First-principles data

- cubic gallium arsenide (GaAs) (F-43m, #216), cleavage along a (110) plane decorated with H interstitials, 2 H per primitive surface unit cell (8.8 nm⁻²), cell charge q = 0, layer spacing d = 2.00 Å at the cut, Ga/As termination on both sides, cleaved surface relaxed with H on it: r²SCAN net Bader charge of hydrogen, the lower of its 2 different values -0.34 e, higher of the 2 different partial charges on hydrogen from Bader analysis -0.20 e, shortest hydrogen-arsenic distance 1.508 Å, vertical distance of hydrogen above the highest host atom (smaller of 2 different values) 1.03 Å, z(H) − z(outermost host atom), max. of 2 distinct values 1.28 Å, shortest hydrogen-gallium distance 1.552 Å
- clean Cu(111) surface, reaction Hhfac → C5HF6O2* + H* (by C-H scission; Hhfac = hexafluoroacetylacetone (enol)), supercell area 0.88 nm², p_gas = 10 Pa: transition-state theory on rev-vdW-DF2//r2SCAN+rVV10 (remark: this method missed its lab check on sticking probabilities; assumes that the H is carried off; with estimated vibrations) log₁₀ of the net reaction rate per surface site (s⁻¹) at 150 °C, side reactions ignored -12.9, log₁₀ of the net reaction rate per surface site (s⁻¹) at 250 °C, side reactions ignored -10.5, log₁₀ of the net reaction rate per surface site (s⁻¹) at 350 °C, side reactions ignored -8.8, log₁₀ of the net reaction rate per surface site (s⁻¹) at 450 °C, side reactions ignored -7.5
- clean CoSi2(111) with the surface stacking sequence Si/Co/Si, surface Co atom (bonded to 7 Si, and to Hf of the adsorbate; 0.6 Å below the adsorbate-free surface's top heavy atom; one of 3 alike) beside reacted HfCl4 (split into Cl3Hf (on Co and Si) and Cl (on Co and Si)), adsorbed at a surface density of 0.91 × 10¹⁴ per cm²: r2SCAN ΔSCF on r2SCAN+rVV10 geometries (remark: its lab check passed, but had no case like this; other products may be lower) binding energy offset of the cobalt 2p3/2 photoemission peak from the substrate's own peak -0.11 eV, initial-state component of the Co 2p3/2 binding energy shift with respect to the substrate line 0.03 eV, Co 2p3/2 core-level shift from the substrate line (final-state part only) -0.14 eV
- V_O + F near the interface of a-HfO2 on a-SiO2, distance from interface 1 into the amorphous HfO2: 1.2 Å: HSE06 (remark: one site in one model; includes a wider rearrangement of the stack; not checked against measurements) E_b(F) at constant q = +1 (vs. free F atom, E_b > 0 means bound) 6.82 eV, binding energy with respect to atomic F (positive = exothermic binding) at E_F = E_C of amorphous HfO2 4.96 eV
- junction of amorphous HfO2 and amorphous SiO2 between TiN(001) slabs with its oxygen content raised by 1.7 atoms per square nanometer, added F atom (bonded to 1 Si at 1.63 Å and 1 Ti at 2.23 Å with an angle of 158°; 2.1 Å into the amorphous SiO2 from the electrode's outer plane) at F on O's site (2.1 Å into the amorphous SiO2 from the electrode's outer plane) in a stack: r²SCAN (remark: one small model of the interface) ground-state net Bader charge on the fluorine atom -0.89 e, number of screening electrons drawn onto the core-hole atom in states within roughly 1 eV of the Fermi energy 0.00
- gaseous ZnMe(hmds)⁺, doublet, cation of: (bis(trimethylsilyl)amido)(methyl)zinc: ωB97X-D3(BJ) zero-point energy correction 7.222 eV
- 4H-silicon carbide, diffusion of the Sb_Si-V_Si complex, path: the lowest for long-range travel, charge -2: HSE06 (remark: a rival form or path lies close; the supercell may bias an open shell's anisotropy; not checked against measurements) ΔP_min, lowest principal value of the transition-state elastic dipole tensor less the orientational average of the ground-state one (P > 0 for expansion) -17.9 eV, middle eigenvalue of ΔP = P_saddle − ⟨P_ground state⟩, with ⟨ ⟩ the average over orientations (positive for lattice expansion) -5.1 eV, ΔP_max, largest principal elastic dipole of the transition state after subtracting the orientation-averaged ground-state dipole (positive for dilatation of the crystal) 11.1 eV
- a free-standing (001) film of 6 cation layers cut from tetragonal (P42/nmc) HfO2, indexed on a 3.6 × 3.6 × 5.2 Å cell, with 2 × (O added as a peroxide) on each face per 25 Å² cell: one-shot HSE06 on r2SCAN+rVV10 orbitals and geometries (remark: not checked against measurements; it may have no barrier to the lower form; only metastable; the k-mesh can miss a band edge) ionization potential (IP) at the face with the higher vacuum level 8.67 eV, depth of the valence band maximum below the lower of the two surface vacuum levels 7.13 eV, electron affinity (EA) at the higher-vacuum-level face 4.49 eV, electron affinity of the surface with the lower vacuum level 2.95 eV, computed E_gap (counting any surface states) 4.2 eV